Computed values

Compound, Space group, Case, Theory, Remark, Maximum zone-center phonon frequency (no LO-TO splitting) [cm^-1]
AlBN2, P3m1, +2.25% shear strain between [1-100] and [11-20], DFT-PBE, without LO-TO splitting, 1004